amorphous InGaZnO4 of low density (4.75 g/cm³), Ga atom (bonded to 4 O; 3.09 Å from the defect) at an O vacancy holding two H (charge +2; as one H on metal and a hydroxyl; the missing O was bonded to 1 In, 1 Ga and 1 Zn; nearest metals Ga at 1.8 Å, In at 2.1 Å, Zn at 2.6 Å, Ga at 3.1 Å and Zn at 3.8 Å) | r2SCAN (remark: such values missed their lab check; a learned potential made the glass) | quadrupole coupling C_Q of ⁷¹Ga: 12.2 MHz | field-gradient asymmetry η: 0.78